Formula & Symmetry & System & Method & Remark & Isotropic ²⁹Si hyperfine coupling a [MHz] & Axial ²⁹Si hyperfine coupling b (A∥ = a + 2b) [MHz] \\
\hline
diamond cubic Si & No. 227 & point defect Ta$_{i}$, charge 0, spin 1/2, about C3v symmetry, nucleus: Si with 4 Si at 2.36 Å, 5.93 Å from the atom with the most spin, mean of 3 alike & r2SCAN on HSE06 geometries & sensitive to the k-mesh; the isotropic part lacks core polarization & -12.9 & -0.85 \\
4H-SiC & - & H$_{i}$–V$_{Si}$ complex, 4H polytype, charge 0, spin 3/2, on the hexagonal site of Si, about C3v symmetry, nucleus: Si with 4 C at 1.85 to 1.89 Å, 1.85 Å from the atom with the most spin, mean of 3 alike & HSE06 & a state with opposed spins is lower; not HSE06's ground state; the isotropic part lacks core polarization & 10.6 & 0.13 \\